{"compound": "NV⁻ center in 3C-SiC under (+0.3, +0.3, +2)% strain", "method": "r2SCAN with broken-symmetry determinants", "zero-spin state above the triplet [eV]": 0.20}
{"compound": "NV⁻ center in diamond with two Ge atoms at back sites under (−2, −2, +2)% strain", "method": "r2SCAN energies of spin-polarised determinants", "zero-spin state above the triplet [eV]": 0.23}
{"compound": "neutral OV defect in 3C-SiC strained by (+0.15%, +0.15%, −2%)", "method": "r2SCAN with broken-symmetry determinants", "zero-spin state above the triplet [eV]": 0.19}